Calculated properties

When Nb3GeC2 [P63/mmc] is calculated with r²SCAN, the nearest neighbours (Nb–C) is 2.19 Å and the nearest neighbours (Nb–Ge) is 2.77 Å.
When Ca3Zn2Sn [Cmmm] is calculated with r²SCAN, the nearest neighbours (Ca–Zn) is 3.14 Å and the nearest neighbours (Ca–Sn) is 3.22 Å.
We ran r2SCAN+U+rVV10 on CsTl2MnBr6 [P21/c] and found that its nearest neighbours (Mn–Br) is 2.50 Å, its nearest neighbours (Tl–Br) is 3.10 Å and its nearest neighbours (Cs–Br) is 3.48 Å.
When LiSeBr4 [P-1] is calculated with r2SCAN+rVV10, the nearest neighbours (Se–Br) is 2.52 Å and the nearest neighbours (Li–Br) is 2.65 Å.